PBEsol on HSE06 geometries gives the Zr_Al–Ti_Al pair in AlN (charge 0, spin 1, about Cs symmetry, nucleus: Al with 4 N at 1.86 to 1.89 Å, 5.46 Å from the atom with the most spin, mean of 2 alike) (remark: the ground state is unsure) a ²⁷Al quadrupolar coupling constant of -2.05 MHz and a local spin population from Voronoi analysis of 0.006 electrons.

r2SCAN on HSE06 geometries gives the Ga_Al–C_O pair in corundum (Al2O3) (charge 0, spin 1, about C1 symmetry, nucleus: Al with 5 O at 1.83 to 2.06 Å and 1 C at 2.08 Å, 2.08 Å from the atom with the most spin) a ²⁷Al quadrupolar coupling constant of -4.33 MHz and a local spin population from Voronoi analysis of 0.055 electrons.